Simulation summary

crystal	functional	remark	result
Au3Pd–a-HfO2 interface	r2SCAN	a learned potential made the glass	work function of the separated electrode 5.172 eV; unrelaxed work of adhesion 0.681 J/m²
crystalline VAlN2–a-Al2O3 interface, interfacial oxygen 2 nm⁻²	r2SCAN	a learned potential made the glass	work function of the separated electrode 4.873 eV; unrelaxed work of adhesion 3.317 J/m²
largely disordered AlY–a-ZrO2 interface	r2SCAN	a learned potential made the glass	work function of the separated electrode 3.039 eV; unrelaxed work of adhesion 4.102 J/m²
crystalline TaZn–a-Al2O3 interface, interfacial oxygen 4.5 nm⁻²	r2SCAN	a learned potential made the glass	work function of the separated electrode 5.002 eV; unrelaxed work of adhesion 2.620 J/m²
Ir3Zr–a-HfO2 interface	r2SCAN	a learned potential made the glass	work function of the separated electrode 3.865 eV; unrelaxed work of adhesion 3.154 J/m²
crystalline TaC–a-HfSiO4 interface	r2SCAN	a learned potential made the glass	work function of the separated electrode 3.601 eV; unrelaxed work of adhesion 1.366 J/m²
crystalline MoRu–a-HfO2 interface, interfacial oxygen 4.5 nm⁻²	r2SCAN	a learned potential made the glass	work function of the separated electrode 5.231 eV; unrelaxed work of adhesion 2.347 J/m²
largely disordered BeW–a-HfO2 interface	r2SCAN	a learned potential made the glass	work function of the separated electrode 4.138 eV; unrelaxed work of adhesion 2.884 J/m²
crystalline WN–a-Al2O3 interface, interfacial oxygen 4.5 nm⁻²	r2SCAN	a learned potential made the glass	work function of the separated electrode 5.742 eV
crystalline TiVC2–a-ZrO2 interface, interfacial oxygen 7 nm⁻²	r2SCAN	a learned potential made the glass	work function of the separated electrode 5.575 eV
largely disordered LaNb–a-HfSiO4 interface, interfacial oxygen 2 nm⁻²	r2SCAN	a learned potential made the glass	work function of the separated electrode 2.603 eV; unrelaxed work of adhesion 3.271 J/m²
crystalline RhRu on amorphous Al2O3 with 4.5 O/nm² between them	r2SCAN	a learned potential made the glass	work function of the separated electrode 5.878 eV; unrelaxed work of adhesion 1.697 J/m²